tetragonal InCu<sub>2</sub>Rh<sub>3</sub> [P4/mmm, #123] was studied in DFT-r2SCAN, where its resistivity times mean free path, ρλ (mean over directions) equals 10.28 10⁻¹⁶ Ω m², its resistivity times mean free path, ρλ (in the basal plane) equals 9.629 10⁻¹⁶ Ω m² and its resistivity times mean free path, ρλ (along c) equals 11.89 10⁻¹⁶ Ω m². Within DFT-PBEsol, tetragonal Sc2LaCu [P4mm] is found to have a resistivity times mean free path, ρλ (mean over directions) of 15.55 10⁻¹⁶ Ω m², a resistivity times mean free path, ρλ (in the basal plane) of 12.54 10⁻¹⁶ Ω m², a resistivity times mean free path, ρλ (along c) of 29.87 10⁻¹⁶ Ω m², a Poisson's ratio (Hill average) of 0.323, a longitudinal speed of sound in a polycrystal of 4.026 km/s and a transverse speed of sound in a polycrystal of 2.060 km/s. Within DFT-PBEsol, tetragonal GaPd<sub>2</sub>Si [P4/mmm, #123] is found to have a resistivity times mean free path, ρλ (mean over directions) of 10.12 10⁻¹⁶ Ω m², a resistivity times mean free path, ρλ (in the basal plane) of 9.436 10⁻¹⁶ Ω m², a resistivity times mean free path, ρλ (along c) of 11.83 10⁻¹⁶ Ω m², a Poisson's ratio (Hill average) of 0.406, a longitudinal speed of sound in a polycrystal of 4.752 km/s and a transverse speed of sound in a polycrystal of 1.890 km/s. tetragonal Co<sub>2</sub>LaSi<sub>2</sub> [I4/mmm, #139] (cell parameters taken from LaOs<sub>2</sub>Si<sub>2</sub>) was studied in DFT-r2SCAN, where its resistivity times mean free path, ρλ (mean over directions) equals 13.31 10⁻¹⁶ Ω m², its resistivity times mean free path, ρλ (in the basal plane) equals 13.87 10⁻¹⁶ Ω m² and its resistivity times mean free path, ρλ (along c) equals 12.31 10⁻¹⁶ Ω m².